{"compound": "delafossite LaCuO₂", "space_group": "R-3m, #166", "system": "cadmium at the lanthanum position, on 1 of 8 sublattice sites", "method": "r²SCAN", "total spin moment per cell [Bohr magnetons]": 1, "largest on-site spin moment [Bohr magnetons]": 0.096}
{"compound": "SnGe₅Se₃Te₃", "space_group": "Cm, #8", "method": "r²SCAN", "remark": "doubtful: it includes the strain energy of another functional's geometry", "heat of formation [eV/atom]": -0.11}
{"compound": "GaAl₆P₄As₃", "space_group": "R3m, #160", "system": "neutral aluminum vacancy (site 3 of 6), relative to the pure elements, supercell of 42 atoms", "method": "HSE06", "remark": "doubtful: it includes the strain energy of another functional's geometry", "formation energy [eV]": 5.66}
{"compound": "AsS₂", "space_group": "P2₁, #4", "method": "r2SCAN+rVV10", "heat of formation [eV/atom]": -0.20}